First-principles data

- CuGaSi2O6 [R3], neutral Ga-on-Cu antisite, 40-atom cell, from the pure elements: MS1 (remark: doubtful: it includes the strain energy of another functional's geometry) defect formation enthalpy ΔHf 1.75 eV
- orthorhombic Y4As3Te [Pmmm, No. 47], neutral tellurium monovacancy, 32-atom simulation cell, with respect to the elemental phases: PET-OMat-S (machine-learned potential) defect formation enthalpy ΔHf 3.26 eV
- tetragonal BaLaBi [I4/mmm, No. 139], neutral lanthanum on the barium site, 30-atom simulation cell, with respect to the elemental phases: PBEsol defect formation enthalpy ΔHf 0.46 eV
- orthorhombic MgCdSe2 [Pmc2_1, No. 26], neutral selenium monovacancy (site 2 of 2), 32-atom simulation cell, with respect to the elemental phases: HSE06 (remark: doubtful: it includes the strain energy of another functional's geometry) defect formation enthalpy ΔHf 3.37 eV
- orthorhombic Ti4AgCu3Al4 [Amm2, No. 38], neutral titanium monovacancy (next to 2 Ag, 7 Al, 3 Cu and 4 Ti), 36-atom simulation cell, with respect to the elemental phases: HSE06 (remark: doubtful: it includes the strain energy of another functional's geometry) defect formation enthalpy ΔHf 2.84 eV
- monoclinic lanthanum phosphate, neutral lanthanum monovacancy, 24-atom simulation cell, with respect to the elemental phases: MACE-MPA-0+D3(BJ) (machine-learned potential) defect formation enthalpy ΔHf 15.26 eV
- Ba4SrAu2O8 [I4/mmm], neutral Ba interstitial, 30-atom cell, from the pure elements: MACE-MPA-0 (machine-learned potential) defect formation enthalpy ΔHf -0.53 eV
- tetragonal Fe4Co2PtNi [P4/mmm, No. 123], neutral iron on the cobalt site, 32-atom simulation cell, with respect to the elemental phases: MACE-MPA-0 (machine-learned potential) defect formation enthalpy ΔHf 0.12 eV
- trigonal AuCuIn2Sn4 [P3m1, No. 156], neutral indium on the gold site, 32-atom simulation cell, with respect to the elemental phases: PBEsol (remark: doubtful: the cell, or its vacuum, may be too small for this result) defect formation enthalpy ΔHf 0.66 eV
- rhombohedral InAl4AsSb4 [R3m, No. 160], neutral antimony monovacancy (site 2 of 4), 70-atom simulation cell, with respect to the elemental phases: LDA (remark: doubtful: it includes the strain energy of another functional's geometry) defect formation enthalpy ΔHf 2.99 eV
- tetragonal NbPt [P4/mmm, No. 123], neutral oxygen at an interstitial site, in the niobium-rich limit, using a cell of 32 atoms: BEEF-vdW (remark: doubtful: it includes the strain energy of another functional's geometry) defect formation enthalpy ΔHf -1.18 eV
- tetragonal RaMn2Bi2 [I4/mmm, No. 139], neutral bismuth monovacancy, 25-atom simulation cell, with respect to the elemental phases: r2SCAN (remark: doubtful: it includes the strain energy of another functional's geometry) defect formation enthalpy ΔHf 2.31 eV
- Zr3Co2In3 [P31m], neutral In-on-Co antisite, 24-atom cell, from the pure elements: GAM (remark: doubtful: it includes the strain energy of another functional's geometry) defect formation enthalpy ΔHf 1.06 eV
- VW4CN4 [P3m1], neutral W vacancy (site 4 of 4), 40-atom cell, from the pure elements: HSE06 (remark: doubtful: it includes the strain energy of another functional's geometry) defect formation enthalpy ΔHf -1.39 eV
- tetragonal CoPd2Ni2 [I4/mmm, No. 139], neutral hydrogen at an interstitial site, 25-atom simulation cell, with respect to the elemental phases: PBEsol defect formation enthalpy ΔHf -0.15 eV
- Pt3Au2Cu4 [C2/m], neutral Cu-on-Pt antisite (next to 3 Au, 6 Cu and 3 Pt), 36-atom cell, from the pure elements: r2SCAN+SOC (remark: doubtful: it includes the strain energy of another functional's geometry) defect formation enthalpy ΔHf -0.07 eV